nickel monosilicide (NiSi) (Pnma, #62), As_Si–N_Ni pair with N off-center, MnP-type structure, 96-site supercell, pair separation 3.21 Å, ideal site separation 3.93 Å, 1 shared host neighbour(s), N coordinated by 3 Si and 1 Ni; r2SCAN meta-GGA; relaxation volume difference ΔΩ_rel (pair minus sum of isolated defects) -0.1 Å^3; largest displacement among the host lattice atoms 0.55 Å; Bader charge on As -0.11 e; closest As-Ni contact 2.27 Å; offset Δr(As) from the lattice site 0.08 Å; Bader charge on N -2.19 e
metallic rhodium (Rh) (Fm-3m, #225), substitutional-interstitial Ti-C pair (Ti on the Rh site), 108-site cell, d_pair = 3.36 Å, 3 host neighbors in common, CN(C–Rh) = 6; r2SCAN meta-GGA; relaxation volume difference ΔΩ_rel (pair minus sum of isolated defects) -0.2 Å^3; largest displacement among the host lattice atoms 0.10 Å; Bader charge on Ti 1.53 e; closest Ti-Rh contact 2.65 Å; offset Δr(Ti) from the lattice site 0.05 Å; Bader charge on C -0.56 e
Cu (Fm-3m), Zn-Cl pair (Zn on Cu's site and Cl on Cu's site), 108-site supercell, 2.87 Å apart, on lattice sites 2.53 Å apart, sharing 4 host neighbours; r2SCAN meta-GGA; relaxation volume difference ΔΩ_rel (pair minus sum of isolated defects) 0.5 Å^3; largest displacement among the host lattice atoms 0.13 Å; Bader charge on Zn 0.28 e; closest Zn-Cu contact 2.49 Å; offset Δr(Zn) from the lattice site 0.09 Å; Bader charge on Cl -0.62 e
molybdenum (Mo) (Im-3m, #229), substitutional-interstitial Ru-H pair (Ru on the Mo site), cell with 108 lattice sites, defect–defect distance 3.61 Å, 1 bridging host atom, H 4-fold coordinated to Mo; r2SCAN meta-GGA; relaxation volume difference ΔΩ_rel (pair minus sum of isolated defects) 0.0 Å^3; largest displacement among the host lattice atoms 0.08 Å; Bader charge on Ru -0.83 e; closest Ru-Mo contact 2.74 Å; offset Δr(Ru) from the lattice site 0.02 Å; Bader charge on H -0.53 e
ruthenium monoaluminide (RuAl) (Pm-3m, #221), substitutional-interstitial Si-O pair (Si on the Al site), CsCl-type structure, 108-site supercell, separation 3.36 Å, no shared host neighbours, O with 2 Al neighbours; r2SCAN meta-GGA; relaxation volume difference ΔΩ_rel (pair minus sum of isolated defects) 0.1 Å^3; largest displacement among the host lattice atoms 0.32 Å; Bader charge on Si 0.58 e; closest Si-Ru contact 2.50 Å; offset Δr(Si) from the lattice site 0.07 Å; Bader charge on O -1.42 e
cobalt metal (Co) (Fm-3m, #225), C-N interstitial pair, 108-site cell, pair separation 4.97 Å, no common host neighbours, C with 6 and N with 6 Co neighbours; r2SCAN meta-GGA; relaxation volume difference ΔΩ_rel (pair minus sum of isolated defects) -0.3 Å^3; largest displacement among the host lattice atoms 0.12 Å; Bader charge on C -0.96 e; closest C-Co contact 1.86 Å; Bader charge on N -1.21 e; closest N-Co contact 1.86 Å